Simulation summary

At the vdW-DF2 level, SrSnSeO6 (P312) shows a V/N of 15 Å³ per atom. At the HSE06 level, Sn5PbSi4Ge2 (P1) shows a V/N of 28 Å³ per atom.